Computed values

Compound & Space group & System & Functional & Remark & Nuclear quadrupole coupling constant of ⁴⁵Sc [MHz] \\
\hline
monoclinic hafnium(IV) oxide & P2$_1$/c & complex of a Sc atom occupying a Hf lattice site and a missing O atom, charge 0, spin 1/2, on the O site with 3 Hf at a mean 2.08 Å, about C1 symmetry, nucleus: Sc with 6 O at 2.05 to 2.23 Å, part of the defect, 4.1 Å from the atom with the most spin & r²SCAN on HSE06 geometries & not checked against measurements & -29.2 \\